β-Si₃N₄, Mn on the Si site (MnSi), charge 0, spin 3/2, about Cs symmetry, nucleus: Si with 4 N at 1.73 to 1.75 Å, 3.1 Å from the atom with the most spin, mean of 2 alike by DD-PBE0 on HSE06 geometries (remark: the isotropic part lacks core polarization) => ²⁹Si isotropic hf coupling (Axx + Ayy + Azz)/3 -7.77 MHz, ²⁹Si anisotropic hyperfine parameter b (with A∥ = a + 2b) -0.93 MHz
the reaction CH2OH* → HCHO* + H* on Sc/Si-terminated ScSi(010) (axes c < a < b) by RPBE//rev-vdW-DF2 (remark: not checked against measurements) => reaction energy for separately adsorbed reactants and products -0.74 eV
amorphous SiO2 with 4.1 OH per nm², WCl5 adsorbed on a full inhibitor layer of bis(dimethylamino)dimethylsilane (bound by SiMe2(NMe2)2 + H* → SiC4H12N* + C2H7N; 2.1 per nm²), 1.45 nm² cell by transition-state theory on HSE06-D3(BJ)//r²SCAN+rVV10 (remark: not checked against measurements; one patch of a glass that a learned potential made; the slab has a lower form; with estimated vibrations) => Ea(molecular desorption, 400 °C) in the Arrhenius rate law 0.98 eV, lg(k_des/s⁻¹), molecular desorption, T = 250 °C 7.6, lg(k_des/s⁻¹), molecular desorption, T = 400 °C 9.8, lg(k_des/s⁻¹), molecular desorption, T = 550 °C 11.1
the gas-phase reaction AlF3(NMe3) → AlF3 + NMe3 by ωB97M(2)//PBE0-D3(BJ) (remark: this method missed its lab check) => bond dissociation enthalpy (BDE) at 298 K 191.5 kJ mol⁻¹
bare Cu(111), HfCl4 adsorbed on a full inhibitor layer of methanethiol (bound by MeSH → CH3S* + ½ H2; 6.1 per nm²), 1.48 nm² cell by r²SCAN+rVV10 (remark: not checked against measurements; the inhibitors move aside, over an unknown barrier) => E_ads of the molecule (negative = bound) -1.03 eV
aqueous reaction between the OH⁻ anion and Si(OH)₃-CH(SiH₃)₂ (a cluster analogue of SiC or SiCO) that breaks the Si–C linkage, explicit solvation by 3 further H2O, 1 mol dm⁻³ etchant, by an associative mechanism by PBE0-D3(BJ)/SMD//B3LYP-D4 (remark: this method missed its lab check) => free energy of activation ΔG_act (25 °C, max. rise from reactants or any prior minimum) 80.8 kJ mol⁻¹, log10 of the per-bond transition state theory rate in s⁻¹ at 25 °C in 1 M etchant -1.4
the reaction CH3* → CH2* + H* on Ru(0001) precovered with 6.9 CH3 per nm², 1.02 nm² cell by harmonic transition-state theory on rev-vdW-DF2 (remark: this method missed its lab check on clean surfaces' barriers) => log10 of the forward rate constant in s⁻¹ at 200 °C 7.2, log10 of the forward rate constant in s⁻¹ at 300 °C 8.2, log10 of the forward rate constant in s⁻¹ at 400 °C 8.9, log10 of the site-normalized backward rate constant in s⁻¹ at unit coverages, 300 °C 9.9
hydrolysis of the Ge-Ge bond in Ge(GeH₃)₃-GeH₃ (a cluster model of germanium) in aqueous solution, 3 additional explicit water molecules, pure water, direct pathway without an adduct, not the lowest path found by PBE0-D3(BJ)/SMD//B3LYP-D4 (remark: this method missed its lab check; ωB97M-V's barriers for Ge and SiGe are far above those from measured etch rates) => free energy of activation ΔG_act (25 °C, max. rise from reactants or any prior minimum) 191.4 kJ mol⁻¹